Simulation summary

## InAlP2 (P-4m2, tetragonal), Cd incorporated on the Al sublattice
r²SCAN with HSE06 band edges results
remark: this method missed its lab check
highest stable defect charge state: 0.00 e
minimum stable charge state: -1 e

## hafnon (HfSiO4), Fe interstitial
HSE results
remark: a lower state may be missing; this method missed its lab check
highest stable defect charge state: 3 e
minimum stable charge state: -2 e

## rhombohedral Sb2Te3 (R-3m, rhombohedral), Bi incorporated on the Te sublattice, Wyckoff position 6c, coordinated by 3 Sb at an average distance of 3.00 Å
r²SCAN+rVV10 with HSE06 band edges results
remark: this method missed its lab check
highest stable defect charge state: 0.00 e
minimum stable charge state: -1 e

## MgZn7Se8 (F-43m, cubic), Nb incorporated on the Mg sublattice, atomically ordered alloy
HSE results
remark: a charge may not be stable
highest stable defect charge state: 3 e